| Crystal | Case | Theory | Remark | Result |
|---|---|---|---|---|
| SiH2(NHtBu)2 adsorbed on Ru(0001), with a quarter layer of O in hcp hollows (2×2) | coverage 0.57 per nm², intact | r2SCAN+rVV10 | at best metastable, as a reacted form is lower in r2SCAN+rVV10 | shortest bond from adsorbate H to surface Ru 1.75 Å; shortest hydrogen bond donated by the adsorbate's N-H group, H···O distance 1.98 Å; largest adsorption-induced change in Si-H bond length 0.106 Å; largest adsorption-induced change in Si-N bond length -0.035 Å; largest adsorption-induced change in C-N bond length 0.016 Å |
| B2H6/RuAl(110) adsorption system with a bare substrate | coverage 1.00 per nm², intact | vdW-DF2 | at best metastable, as a reacted form is lower in r2SCAN+rVV10 | shortest bond from adsorbate H to surface Ru 1.96 Å |